We ran r2SCAN on half-Heusler ScPtBi and found that its volumetric mass density is 10.92 g cm⁻³, its energy relative to the most stable decomposition products is -169 meV per atom, its E_coh per atom is 5.06 eV per atom and its electronic density of states at the Fermi level N(EF) is 0.01 per eV per atom.
When tetragonal lithium tetrachlorogallate [No. 82] is calculated with r2SCAN+rVV10, the volumetric mass density is 2.43 g cm⁻³, the energy relative to the most stable decomposition products is 6 meV per atom and the E_coh per atom is 3.31 eV per atom.
We ran r2SCAN+rVV10 on cubic Sc2TcAl [No. 225] and found that its volumetric mass density is 5.00 g cm⁻³, its energy relative to the most stable decomposition products is 33 meV per atom, its E_coh per atom is 5.09 eV per atom and its electronic density of states at the Fermi level N(EF) is 0.49 per eV per atom.
We ran r2SCAN on Sr2ZnTeO6 [I4/m] and found that its volumetric mass density is 6.14 g cm⁻³, its energy relative to the most stable decomposition products is 6 meV per atom and its E_coh per atom is 4.67 eV per atom.
When orthorhombic YbAlSi [No. 63] is calculated with r2SCAN, the volumetric mass density is 6.54 g cm⁻³, the energy relative to the most stable decomposition products is 20 meV per atom, the E_coh per atom is 3.96 eV per atom and the electronic density of states at the Fermi level N(EF) is 0.81 per eV per atom.
When cubic PdAl2 [No. 225] is calculated with PBEsol, the volumetric mass density is 5.22 g cm⁻³ and the electronic density of states at the Fermi level N(EF) is 0.38 per eV per atom.
When cubic WIrGa [No. 216] is calculated with r2SCAN+rVV10, the volumetric mass density is 14.50 g cm⁻³, the energy relative to the most stable decomposition products is 135 meV per atom and the E_coh per atom is 6.56 eV per atom.
We ran r2SCAN+rVV10 on monoclinic Sn(NH3)2Br2 [No. 12] and found that its volumetric mass density is 3.18 g cm⁻³ and its E_coh per atom is 3.25 eV per atom.
When delafossite CuInO2 [R-3m] is calculated with vdW-DF-cx, the volumetric mass density is 6.36 g cm⁻³ and the energy relative to the most stable decomposition products is 20 meV per atom.
We ran r2SCAN+rVV10 on ZnInAlS4 [I-4] and found that its volumetric mass density is 3.57 g cm⁻³, its energy relative to the most stable decomposition products is 22 meV per atom and its E_coh per atom is 3.92 eV per atom.
When Sr2Si2I [P63/mmc] is calculated with r2SCAN+rVV10, the volumetric mass density is 4.21 g cm⁻³, the energy relative to the most stable decomposition products is 36 meV per atom, the E_coh per atom is 3.90 eV per atom and the electronic density of states at the Fermi level N(EF) is 0.35 per eV per atom.
When triclinic IrReAs2Te2 [No. 2] is calculated with r2SCAN+rVV10, the volumetric mass density is 10.74 g cm⁻³ and the E_coh per atom is 4.70 eV per atom.
We ran r2SCAN+rVV10 on trigonal ZrSeS [No. 164] and found that its volumetric mass density is 4.62 g cm⁻³, its energy relative to the most stable decomposition products is 0 meV per atom and its E_coh per atom is 5.60 eV per atom.
When tetragonal SrPt2Si2 [No. 129] is calculated with r2SCAN+rVV10, the volumetric mass density is 9.78 g cm⁻³, the energy relative to the most stable decomposition products is 5 meV per atom, the E_coh per atom is 5.73 eV per atom and the electronic density of states at the Fermi level N(EF) is 0.41 per eV per atom.
We ran r2SCAN on cubic LaCd3 [No. 225] and found that its volumetric mass density is 7.90 g cm⁻³, its energy relative to the most stable decomposition products is 19 meV per atom, its E_coh per atom is 2.14 eV per atom and its electronic density of states at the Fermi level N(EF) is 0.38 per eV per atom.
We ran r2SCAN on hexagonal hafnium trihydride [No. 194] and found that its volumetric mass density is 10.42 g cm⁻³, its E_coh per atom is 3.71 eV per atom and its electronic density of states at the Fermi level N(EF) is 0.294 per eV per atom.
We ran r2SCAN+rVV10 on Al2TaO4(PO4) [I-4] and found that its volumetric mass density is 2.93 g cm⁻³ and its E_coh per atom is 6.46 eV per atom.
When orthorhombic K2TaSbO6 [No. 74] is calculated with r2SCAN, the volumetric mass density is 5.41 g cm⁻³, the energy relative to the most stable decomposition products is 27 meV per atom and the E_coh per atom is 5.25 eV per atom.
We ran r2SCAN on RuGaAl [I4mm] and found that its volumetric mass density is 7.95 g cm⁻³, its energy relative to the most stable decomposition products is 27 meV per atom, its E_coh per atom is 4.82 eV per atom and its electronic density of states at the Fermi level N(EF) is 0.06 per eV per atom.
Measurements on CrCl3 (hexagonal) find a density of 2.87 g/cm³ (298 K). Measurements on CrCl3 (phase not stated) find a cohesive energy of 3.19 eV per atom (heats of formation). When CrCl3 [P63/mcm] is calculated with r2SCAN+rVV10, the volumetric mass density is 2.83 g cm⁻³, the energy relative to the most stable decomposition products is 42 meV per atom and the E_coh per atom is 3.47 eV per atom.
When tetragonal Th2Au2Al [No. 127] is calculated with r2SCAN, the volumetric mass density is 12.06 g cm⁻³, the energy relative to the most stable decomposition products is 49 meV per atom, the E_coh per atom is 5.09 eV per atom and the electronic density of states at the Fermi level N(EF) is 0.76 per eV per atom.
We ran r2SCAN on hexagonal YbCdPb [No. 186] and found that its volumetric mass density is 10.07 g cm⁻³, its energy relative to the most stable decomposition products is -18 meV per atom, its E_coh per atom is 2.44 eV per atom and its electronic density of states at the Fermi level N(EF) is 0.25 per eV per atom.
When hexagonal CuAs [No. 194] is calculated with r2SCAN+rVV10, the volumetric mass density is 7.37 g cm⁻³, the energy relative to the most stable decomposition products is 44 meV per atom, the E_coh per atom is 3.55 eV per atom and the electronic density of states at the Fermi level N(EF) is 0.42 per eV per atom.
When orthorhombic SrCaGe [No. 62] is calculated with r2SCAN, the volumetric mass density is 3.63 g cm⁻³, the energy relative to the most stable decomposition products is -32 meV per atom and the E_coh per atom is 3.31 eV per atom.
When monoclinic Mo3Pt [No. 11] is calculated with r2SCAN, the volumetric mass density is 12.94 g cm⁻³, the E_coh per atom is 5.74 eV per atom and the electronic density of states at the Fermi level N(EF) is 0.622 per eV per atom.
We ran r2SCAN+rVV10 on monoclinic calcium metavanadate [No. 12] and found that its volumetric mass density is 3.26 g cm⁻³ and its E_coh per atom is 6.08 eV per atom.
When Pd6SiAs2 [P-62m] is calculated with r2SCAN, the volumetric mass density is 10.02 g cm⁻³, the energy relative to the most stable decomposition products is -13 meV per atom, the E_coh per atom is 4.40 eV per atom and the electronic density of states at the Fermi level N(EF) is 0.46 per eV per atom.
When monoclinic ordered KI1.5Br0.5 [No. 12] is calculated with r2SCAN+rVV10, the volumetric mass density is 3.50 g cm⁻³, the energy relative to the most stable decomposition products is 65 meV per atom and the E_coh per atom is 2.45 eV per atom.
We ran r2SCAN on tetragonal Ra2IrH4 [No. 136] and found that its volumetric mass density is 7.68 g cm⁻³, its energy relative to the most stable decomposition products is 38 meV per atom, its E_coh per atom is 3.31 eV per atom and its electronic density of states at the Fermi level N(EF) is 0.16 per eV per atom.
We ran r2SCAN+rVV10 on tetragonal Cs4PtH4 [No. 139] and found that its volumetric mass density is 4.87 g cm⁻³, its energy relative to the most stable decomposition products is 26 meV per atom and its E_coh per atom is 2.41 eV per atom.
When hexagonal Li4(O2)F3 [No. 187] is calculated with r2SCAN, the volumetric mass density is 2.60 g cm⁻³, the energy relative to the most stable decomposition products is 37 meV per atom, the E_coh per atom is 4.03 eV per atom and the electronic density of states at the Fermi level N(EF) is 0.08 per eV per atom.
When LuIrSi [Pnma] is calculated with PBE, the volumetric mass density is 12.67 g cm⁻³, the energy relative to the most stable decomposition products is -78 meV per atom, the E_coh per atom is 6.43 eV per atom and the electronic density of states at the Fermi level N(EF) is 0.32 per eV per atom.